Calculated properties

[DFT (r2SCAN)] K2Hf(PO4)2 (P-3): mean net atomic charge of K from Bader analysis = 0.89 e, mean net atomic charge of Hf from Bader analysis = 2.85 e, mean net atomic charge of P from Bader analysis = 3.88 e, mean net atomic charge of O from Bader analysis = -1.55 e
[DFT (r2SCAN)] Bi2Ca2O7 (Imma, #74): mean net atomic charge of Ca from Bader analysis = 1.65 e, mean net atomic charge of Bi from Bader analysis = 2.63 e, mean net atomic charge of O from Bader analysis = -1.22 e
[DFT (r2SCAN)] Au2RhCa8 (C2/m, #12): mean net atomic charge of Ca from Bader analysis = 1.16 e, mean net atomic charge of Rh from Bader analysis = -3.53 e, mean net atomic charge of Au from Bader analysis = -2.88 e
[DFT (r2SCAN)] CdO (Fm-3m, #225): mean net atomic charge of Cd from Bader analysis = 1.25 e, mean net atomic charge of O from Bader analysis = -1.25 e
[DFT (r2SCAN)] Fe10TiY (Pmmm, #47): mean net atomic charge of Y from Bader analysis = 1.65 e, mean net atomic charge of Ti from Bader analysis = 1.39 e, mean net atomic charge of Fe from Bader analysis = -0.30 e
[DFT (r2SCAN)] Sn2ScCa (Amm2, #38): mean net atomic charge of Ca from Bader analysis = 1.32 e, mean net atomic charge of Sc from Bader analysis = 1.44 e, mean net atomic charge of Sn from Bader analysis = -1.38 e
[r²SCAN+rVV10] C10H10Br4Cl2N2O2U (P-1, #2): mean net atomic charge of Cl from Bader analysis = -0.17 e
[DFT (r2SCAN)] ScOF (Pbca, #61): mean net atomic charge of Sc from Bader analysis = 2.15 e, mean net atomic charge of O from Bader analysis = -1.35 e, mean net atomic charge of F from Bader analysis = -0.80 e
[r²SCAN+rVV10] C24H34N2O10 (P-1, #2): mean net atomic charge of C from Bader analysis = 0.42 e, mean net atomic charge of H from Bader analysis = 0.15 e, mean net atomic charge of O from Bader analysis = -1.26 e, mean net atomic charge of N from Bader analysis = -1.37 e
[DFT (r2SCAN)] Cu11Sb3 (Amm2, #38): mean net atomic charge of Cu from Bader analysis = 0.02 e, mean net atomic charge of Sb from Bader analysis = -0.07 e
[DFT (r2SCAN)] Ra2ZnReO6 (Fm-3m): mean net atomic charge of Ra from Bader analysis = 1.64 e, mean net atomic charge of Zn from Bader analysis = 1.40 e, mean net atomic charge of Re from Bader analysis = 2.75 e, mean net atomic charge of O from Bader analysis = -1.24 e
[r²SCAN+rVV10] BiAuSrBa (F-43m, #216): mean net atomic charge of Ba from Bader analysis = 1.25 e, mean net atomic charge of Sr from Bader analysis = 1.40 e, mean net atomic charge of Au from Bader analysis = -1.10 e, mean net atomic charge of Bi from Bader analysis = -1.55 e
[DFT (r2SCAN)] IrRhMg4Ge2 (P-6m2, #187): mean net atomic charge of Mg from Bader analysis = 1.54 e, mean net atomic charge of Rh from Bader analysis = -2.47 e, mean net atomic charge of Ir from Bader analysis = -2.89 e, mean net atomic charge of Ge from Bader analysis = -0.41 e
[r²SCAN+rVV10] Cm(H2PO2)3·H2O (P-1, #2): average Bader charge of Cm = 2.32 e, mean net atomic charge of H from Bader analysis = -0.27 e, mean net atomic charge of P from Bader analysis = 3.44 e, mean net atomic charge of O from Bader analysis = -1.49 e
[r²SCAN+rVV10] ReRb2I2Br4 (I4/m, #87): mean net atomic charge of Rb from Bader analysis = 0.86 e, mean net atomic charge of Re from Bader analysis = 1.34 e, mean net atomic charge of I from Bader analysis = -0.44 e, mean net atomic charge of Br from Bader analysis = -0.54 e
[r²SCAN+rVV10] C11H15N3O4S (P-1): mean net atomic charge of C from Bader analysis = 0.18 e, mean net atomic charge of H from Bader analysis = 0.07 e, mean net atomic charge of O from Bader analysis = -0.94 e, mean net atomic charge of N from Bader analysis = -0.81 e, mean net atomic charge of S from Bader analysis = 3.21 e
[DFT (r2SCAN)] Ga2Zn7Cu2 (C2/m, #12): mean net atomic charge of Cu from Bader analysis = -0.26 e, mean net atomic charge of Zn from Bader analysis = 0.11 e, mean net atomic charge of Ga from Bader analysis = -0.11 e
[DFT (r2SCAN)] Al9Pd3Sr2 (C2/c, #15): mean net atomic charge of Sr from Bader analysis = 1.19 e, mean net atomic charge of Pd from Bader analysis = -3.10 e, mean net atomic charge of Al from Bader analysis = 0.77 e
[DFT (r2SCAN)] NbLaBa2O6 (R-3, #148): mean net atomic charge of Ba from Bader analysis = 1.58 e, mean net atomic charge of La from Bader analysis = 2.10 e, mean net atomic charge of Nb from Bader analysis = 2.87 e, mean net atomic charge of O from Bader analysis = -1.35 e
[r²SCAN+U+rVV10] MnCs3Br7 (P4/mbm, #127): mean net atomic charge of Cs from Bader analysis = 0.86 e, mean net atomic charge of Mn from Bader analysis = 1.44 e, mean net atomic charge of Br from Bader analysis = -0.57 e
[DFT (r2SCAN)] Ba3Pt2Sn4 (C2/m): mean net atomic charge of Ba from Bader analysis = 1.25 e, mean net atomic charge of Pt from Bader analysis = -1.37 e, mean net atomic charge of Sn from Bader analysis = -0.25 e
[DFT (r2SCAN)] ZnMg2Si2 (P-1, #2): mean net atomic charge of Mg from Bader analysis = 1.58 e, mean net atomic charge of Zn from Bader analysis = -0.11 e, mean net atomic charge of Si from Bader analysis = -1.53 e
[r²SCAN+rVV10] SnAgCs2Br5 (Cmc21, #36): mean net atomic charge of Cs from Bader analysis = 0.84 e, mean net atomic charge of Ag from Bader analysis = 0.46 e, mean net atomic charge of Sn from Bader analysis = 1.19 e, mean net atomic charge of Br from Bader analysis = -0.66 e
[r²SCAN+U] AuNiAgO4 (Imma, #74): mean net atomic charge of Ag from Bader analysis = 0.80 e, mean net atomic charge of Ni from Bader analysis = 1.35 e, mean net atomic charge of Au from Bader analysis = 1.54 e, mean net atomic charge of O from Bader analysis = -0.92 e